Computed values

| Formula | Space group | Case | Theory | Remark | Result | observed |
|---|---|---|---|---|---|---|
| MnPtSeS3 | - | isolated sheet | DFT (r2SCAN) | doubtful | ionization potential 6.40 eV | - |
| ZrTa2C3 | P-3m1 | (10-10)-oriented surface, 5.5 Å thick | WC | - | density of states within about 0.2 eV of the Fermi energy 0.521 states/eV per atom | - |
| Hg4SeTe3 | Pmm2 | - | DFT-PBEsol | - | formation energy from the elements -0.15 eV atom⁻¹ | - |
| MgZnO2 | P4/mmm | - | SevenNet-0 (machine-learned potential) | - | mean atomic volume 9.9 Å3/atom | - |
| zinc germanium nitride (ZnGeN2) | R-3m | point defect v_Zn^0, 28-atom supercell, elemental reference states | DFT-PBEsol | - | E_form 2.27 eV | - |
| HfZrCN | R3m | Pb substituting for Hf, 1 in 7 | DFT-PBE | - | density of states within about 0.4 eV of the Fermi energy 0.247 states/eV per atom | - |
| Ru3Pt | Imm2 | (100)-oriented surface, 5.4 Å thick | DFT (r2SCAN) | - | density of states within about 0.2 eV of the Fermi energy 1.411 states/eV per atom | - |
| SnPb5C2Ge4 | C2 | - | DFT-PBEsol | - | mass density 7.736 g/cm³; average nearest-neighbor distance 2.507 angstrom; unit-cell edge length a 5.889 angstrom; cell parameter along the b axis 18.18 angstrom; cell length c 5.893 angstrom; cell angle beta (conventional cell) 90.85 ° | - |
| zinc-blende gallium antimonide | - | (110)-oriented surface, 4.3 Å thick | HSE06@PBE | - | calculated E_g (direct) 1.853 eV | bulk GaSb (F-43m): band gap = 0.68 eV (300 K) |
| SnSiGe2 | P3m1 | (11-20)-oriented surface, H-terminated 4.1 Å slab | DFT (r2SCAN) | - | E_vac − E_CBM 2.74 eV | - |
| Li5Al4 | P-3m1 | (11-20)-oriented surface, 4.5 Å thick | DFT (r2SCAN) | doubtful | density of states within about 0.2 eV of the Fermi energy 0.209 states/eV per atom | - |
| PrCoMnSi2 | I-4m2 | (100)-oriented surface, 4.0 Å thick | DFT-PBEsol | - | average nearest-neighbor distance 2.360 angstrom; slab thickness between the outermost nuclei 3.104 angstrom; minimum nearest-neighbour distance 2.262 angstrom | - |